Simulation summary

compound  symmetry  system  theory  result
LiVF<sub>4</sub>  Cmmm  neutral vacant vanadium site (Va<sub>V</sub>), 24-atom host supercell  DFT-PBEsol  density of states within about 0.4 eV of the Fermi level 0.493 states/eV per atom; spin polarisation near the Fermi level 80.03 %; net spin moment of the cell 3 μB; largest spin moment on one atom 1.052 μB
Zr2CuSi4  Cmcm  Hf substituting for Zr (10-fold site), 25% Hf  DFT-PBEsol  density of states within about 0.4 eV of the Fermi level 0.274 states/eV per atom